{"formula": "C4H4O2N2", "sg": "P21/c", "xc": "r2SCAN+rVV10 shifted to the HSE06 gap", "589 nm refractive index along an indicatrix axis inclined at 39° to a": 1.56, "refractive index along the b axis at 589 nm": 2.21, "refractive index (589 nm, 41° from c)": 2.64}
{"formula": "Na3NpO4(O2)", "sg": "P21/c", "xc": "r2SCAN shifted to the HSE06 gap", "refractive index (589 nm, 6° from c)": 1.93, "refractive index along the b axis at 589 nm": 1.94, "n(589 nm) nearly ⊥ bc": 2.00}